Calculated properties

formula & symmetry & functional & result \\
\hline
Rh₂Ir₇Pt & #2 & r2SCAN meta-GGA & calculated energy band gap 0.00 eV \\
Hf₂ZrC₃ & #164 & r2SCAN meta-GGA & hafnium 5d density of states at the Fermi energy per eV per hafnium atom 0.073; zirconium 4d density of states at the Fermi energy per eV per zirconium atom 0.086; carbon 2p density of states at the Fermi energy per eV per carbon atom 0.16 \\
La₆Cu₅Ga & #65 & r2SCAN meta-GGA & ε″ (interband, 0.5 eV) 75; ε″ (interband, 0.75 eV) 40; ε″ (interband, 1 eV) 27; ε″ (interband, 1.25 eV) 22; ε″ (interband, 1.5 eV) 21; ε″ (interband, 2 eV) 17 \\
CaNi₂As₂ & #164 & r2SCAN meta-GGA & average Bader volume per Ca atom 13.5 Å^3; average Bader volume per Ni atom 14.2 Å^3; average Bader volume per As atom 23.7 Å^3 \\
potassium pentachloronitrosylruthenate(II) & #62 & r2SCAN meta-GGA & electron effective mass m* 6.80 m₀ \\
Rb₂CaNpTe₄ & #10 & r2SCAN+rVV10 & splitting between the top valence band and the next same-spin band 0.20 eV \\
La₂PtAuAl₆ & #99 & r2SCAN meta-GGA & Pt–Al nearest-neighbor distance 2.46 Å; Au–Al nearest-neighbor distance 2.52 Å; La–Al nearest-neighbor distance 3.23 Å \\
celestine (strontium sulfate) & #62 & GW (G0W0 from r2SCAN) & calculated energy band gap 9.65 eV \\